{"formula": "C", "sg": "Fd-3m", "experimental value": "bulk modulus 443 GPa (diamond, 298 K)", "xc": "DFT (PBE)", "B0 [GPa]": 435}
{"formula": "HfSiO4", "sg": "C2", "experimental value": "HfSiO4 (hafnon (zircon structure), I41/amd): formation enthalpy -2050.6 kJ/mol (298 K, drop solution calorimetry)", "xc": "DFT (r2SCAN)", "remark": "doubtful: it includes the strain energy of another functional's geometry", "ΔEf [eV/atom]": -3.24}